a freestanding polar orthorhombic (Pmn2_1) HfO2 (011) slab with 5 cation layers (indexed on a 3.4 × 5.1 × 3.8 Å cell, at -3% biaxial strain, bare, faces named by its polarization as cut) was studied in r2SCAN+rVV10 (remark: not checked against measurements; the film left that phase as it relaxed, and what it became depends on the search), where its slab excess energy over the equally strained bulk, divided by the combined area of both faces equals 1.098 J/m^2, its energy with respect to strain-free monoclinic bulk (P21/c) equals 472.8 meV per cation and its ΔE_vac (P+ surface minus P− surface) equals 0.00 eV.